DFT results

According to DFT (PBE), Bi2IrMnO6 (space group P4mm) has a DOS within ~0.2 eV of EF of 0.365 states/eV per atom, an electron spin polarization in an energy window around EF of 23.81 % and a largest local magnetic moment (spin contribution) of 3.822 μB.
According to DFT (PBEsol), LaScNiO4 (space group I4mm) has a DOS within ~0.2 eV of EF of 0.259 states/eV per atom, an electron spin polarization in an energy window around EF of -61.49 % and a largest local magnetic moment (spin contribution) of 0.322 μB.
At the r2SCAN+rVV10 level, FeNi6Al (space group P4/mmm) shows a DOS within ~0.2 eV of EF of 0.532 states/eV per atom, an electron spin polarization in an energy window around EF of -52.77 % and a largest local magnetic moment (spin contribution) of 3.216 μB.
According to WC, Hf2WSiC4 (space group P3m1) has a DOS within ~0.2 eV of EF of 0.408 states/eV per atom.
At the DFT (PBEsol) level, ZrTaSi4 (space group F222) (+1% uniaxial strain along [001]) shows a DOS within ~0.2 eV of EF of 0.226 states/eV per atom, an elastic strain energy of 1.689 meV/atom and a uniaxial stress (tension positive) of 3.661 GPa.
At the RPBE+SOC level, NbMoAs4 (space group Cm) (under uniaxial strain of -1.2% in the [010] direction) shows a DOS within ~0.2 eV of EF of 0.473 states/eV per atom.
At the DFT (PBEsol) level, Sr2ZrRuO6 (space group I4/m) (under uniaxial strain of +3.6% in the [100] direction) shows a DOS within ~0.2 eV of EF of 0.262 states/eV per atom, an electron spin polarization in an energy window around EF of -93.25 %, a largest local magnetic moment (spin contribution) of 1.058 μB, an elastic strain energy of 9.406 meV/atom and a uniaxial stress (tension positive) of 6.682 GPa.
According to DFT (PBE), B1 HfC (under biaxial strain of -2% in the (001) plane) has a DOS within ~0.2 eV of EF of 0.141 states/eV per atom, an elastic strain energy of 19.97 meV/atom and a mean in-plane stress (negative in compression) of -12.87 GPa.
According to r2SCAN meta-GGA, a sheet of ZrSnSe3Te (constrained to the ZrTiSe3Te lattice) has a DOS within ~0.2 eV of EF of 0.162 states/eV per atom.
According to DFT-LDA, La2AgGa (space group P4/mmm) (pressurized to 6 GPa) (remark: doubtful: the average over energy may be far from the value at the Fermi level itself, and can even change the other way) has a DOS within ~0.2 eV of EF of 0.861 states/eV per atom.
At the SCAN level, Ti2VCN2 (space group P-3m1) (remark: doubtful) shows a DOS within ~0.2 eV of EF of 0.456 states/eV per atom.
According to PBE+D2, RuCoPdNi (space group Pmmm) has a DOS within ~0.2 eV of EF of 1.248 states/eV per atom, a Fermi velocity averaged over the Fermi surface of 2.707 10⁵ m/s, an electron spin polarization in an energy window around EF of -21.74 % and a largest local magnetic moment (spin contribution) of 1.939 μB.
In the lab, Cu (Fm-3m) shows a shear modulus of 44 GPa (approximate value), a Young's modulus of 130 GPa (soft), a C11 of 170 GPa (fcc, single crystal, 298 K) and a C12 of 122 GPa (cubic, single crystal, 298 K, adiabatic). At the DFT (PBEsol) level, Cu (space group Fm-3m) shows a DOS within ~0.2 eV of EF of 0.296 states/eV per atom, a Fermi velocity averaged over the Fermi surface of 10.98 10⁵ m/s, a Voigt–Reuss–Hill shear modulus of 58.95 GPa, a Young's modulus E in the Hill approximation of 158.2 GPa, an elastic tensor component C11 of 206.2 GPa and an elastic tensor component C12 of 146.1 GPa.
According to DFT (PBEsol), K2TaCl6 (space group Fm-3m) has a DOS within ~0.2 eV of EF of 0.776 states/eV per atom.
At the PW91 level, ZrTi2MoN4 (space group R3m) ([0001]–[1-100] shear strain: +3.38%) shows a DOS within ~0.2 eV of EF of 0.465 states/eV per atom.
According to DFT-LDA, NbW2CN2 (space group C2) ([100]–[010] shear strain: +2.25%) has a DOS within ~0.2 eV of EF of 0.294 states/eV per atom.
According to r2SCAN meta-GGA, Na2Re2AsP (space group P4mm) has a DOS within ~0.2 eV of EF of 0.458 states/eV per atom.
According to PW91, InAl3C3 (space group P-6m2) has a DOS within ~0.2 eV of EF of 0.263 states/eV per atom.
At the MS2 level, L10 AuCu (space group P4/mmm) (at 6 GPa) shows a DOS within ~0.2 eV of EF of 0.303 states/eV per atom and a Fermi velocity averaged over the Fermi surface of 10.78 10⁵ m/s.
At the DFT (PBEsol) level, HfTi2NiSi4 (space group Pm) (under uniaxial strain of -1% in the [001] direction) shows a DOS within ~0.2 eV of EF of 0.505 states/eV per atom, an elastic strain energy of 0.122 meV/atom and a uniaxial stress (tension positive) of -0.405 GPa.
At the GFN1-xTB (tight binding) level, SbB3N4 (space group Imm2) shows a DOS within ~0.2 eV of EF of 0.314 states/eV per atom.
At the DFT (PBE) level, Hf2Nb2CrN5 (space group I4/mmm) (under biaxial strain of +1.2% in the (001) plane) shows a DOS within ~0.2 eV of EF of 0.434 states/eV per atom, an electron spin polarization in an energy window around EF of 7.30 % and a largest local magnetic moment (spin contribution) of 2.201 μB.
According to DFT (PBE), Rb4CuBiBr3 (space group P-6m2) has a DOS within ~0.2 eV of EF of 0.311 states/eV per atom.
According to DFT (PBE), TaSiC2 (space group P3m1) (under uniaxial strain of -3.6% in the [0001] direction) has a DOS within ~0.2 eV of EF of 0.219 states/eV per atom.
According to DFT (PBEsol), AuBi3 (space group P4/mmm) (pressurized to 2 GPa) has a DOS within ~0.2 eV of EF of 0.459 states/eV per atom and a Fermi velocity averaged over the Fermi surface of 11.04 10⁵ m/s.
According to DFT (PBEsol), ordered Sn0.5Ge0.5 (space group I-4m2) has a DOS within ~0.2 eV of EF of 0.429 states/eV per atom and a Fermi velocity averaged over the Fermi surface of 12.55 10⁵ m/s.
At the DFT-LDA level, hexagonal Ni2In (space group P63/mmc) (pressurized to 6 GPa) (remark: doubtful: the average over energy may be far from the value at the Fermi level itself, and can even change the other way) shows a DOS within ~0.2 eV of EF of 0.632 states/eV per atom.
At the DFT (PBE) level, KBiNb2O6 (space group Pmm2) shows a DOS within ~0.2 eV of EF of 0.364 states/eV per atom.
At the DFT (PBE) level, A15 Mo3Ge (space group Pm-3n) (constrained to the Mo3Si lattice) shows a DOS within ~0.2 eV of EF of 0.523 states/eV per atom.
At the DFT (PBEsol) level, ordered ZnTe0.75Se0.25 (space group Pm-3m) shows a DOS within ~0.2 eV of EF of 0.468 states/eV per atom.
According to DFT (PBEsol), a sheet of FeBr2 has a DOS within ~0.2 eV of EF of 0.851 states/eV per atom, an electron spin polarization in an energy window around EF of -100 %, a mean in-plane stiffness (2D Young's modulus) of 38.86 N/m and a largest local magnetic moment (spin contribution) of 3.450 μB.
According to DFT (PBEsol), Ag2Li3F5 (space group I4/mmm) (pressurized to 1.5 GPa) (remark: doubtful) has a DOS within ~0.2 eV of EF of 0.224 states/eV per atom.